DFT results

MoCl5 adsorbed on a full inhibitor layer of (dimethylamino)trimethylsilane (bound by SiMe3(NMe2) + F* → C2H6N* + SiC3H9F; 2.5 per nm²), less one molecule per cell, on amorphous HfO2 with 6.7 F per nm² (1.19 nm² cell) was studied in r²SCAN+rVV10 (remark: one patch of a glass that a learned potential made; the slab has a lower form), where its d_min(Cl_molecule–Hf_surface) equals 2.63 angstrom, its d_min(Mo_molecule–O_surface) equals 1.91 angstrom, its z-position of the precursor Mo relative to the top heavy atom of the undisturbed layer equals -0.2 angstrom and its net molecular charge in the adsorbed state (Bader partitioning) equals -0.28 e.